First-principles data

Crystal; Space group; System; Functional; Remark; Result
WRh5; P-62m; -; r2SCAN meta-GGA; -; "length of lattice vector a 4.718 Å; c-axis length 4.342 Å"
NbRhRuSc (110); F-43m, cubic; 13.4 Å thick film; r2SCAN meta-GGA; doubtful; DOS within ~0.2 eV of E_F 0.715 states/eV per atom
Hf3VZn8; Cm, monoclinic; Ga on the Zn site (Ga_Zn) (site 2 of 4), 1 out of 24; BEEF-vdW; -; "DOS within ~0.4 eV of E_F 0.659 states/eV per atom; spin polarisation of the electronic states near the Fermi level -18.06 %; total spin moment per cell 4.985 μB; largest single-site spin moment (m_max) 1.987 μB"
La5Ag2Zn; I4/mcm; neutral La vacancy (14-fold site), 32-atom cell, from the pure elements; PET-OMat-S (machine-learned potential); -; formation energy E_f 0.91 eV
scandium antimonide; P6_3/mmc, hexagonal; -; OFR2; doubtful; DOS within ~0.4 eV of E_F 0.196 states/eV per atom
W2Se3Te; Pmm2; Cl substituting for Te, 1 in 4; rVV10; -; substitution energy E_sub -0.13 eV
Bi2S2Se; -; ultrathin sheet; DFT-LDA; -; E_vac − E_CBM 5.59 eV
CsH3Na2; Immm, orthorhombic; -; DFT (PBEsol); -; m_e* 0.50 m0